Simulation summary

formula & space group & system & functional & result \\
\hline
Pt₂Cu₃ & P4/mmm & Fe at the Cu position (Fe_Cu) (site 2 of 4), with 16.7% iron & AM05 & average DOS within approximately ±0.4 eV of the Fermi level 0.647 states/eV per atom; electron spin polarization in an energy window around EF -10.36 %; cell spin magnetic moment 3.676 μB; maximum site-projected spin moment 2.999 μB \\
Ta₂Mo₅ & R-3m & neutral vacant Mo site (Va_Mo) (next to 2 Mo and 6 Ta), cell size N_atoms = 28 & DFT-PBEsol & average DOS within approximately ±0.4 eV of the Fermi level 0.621 states/eV per atom \\
Mg4As7P & P1 & - & hybrid DFT (HSE06) & formation energy referenced to the Pna21 phases of MgP₂ and MgAs₂ 7.357 meV atom⁻¹ \\
Mg₂LaSi₂ & P4/mmm & Zn at the Si position (Zn_Si), substitution level 1/16 & DFT (LDA) & average DOS within approximately ±0.4 eV of the Fermi level 0.310 states/eV per atom \\